| formula | system | method | remark | specific resistance added to the clean boundary's [fΩ m²] | specific resistance [fΩ m²] | mean electron reflection probability (incident from the (10 -6 -4 1) grain) [%] | mean electron reflection probability (incident from the (8 -6 -2 -9) grain) [%] | Landauer conductance per area [×10¹⁵ S/m²] |
|---|---|---|---|---|---|---|---|---|
| S-decorated hcp Ru (10 -6 -4 1)/(8 -6 -2 -9) 70° asymmetric GB | lowest arrangement found, 1.99 solute atoms per nm² | PBEsol + Landauer transport | the same calculation in r2SCAN missed its lab check on pure metals' clean boundaries; the solute changed the boundary's structure | 0.030 | 0.793 | 52.6 | 58.3 | 0.6995 |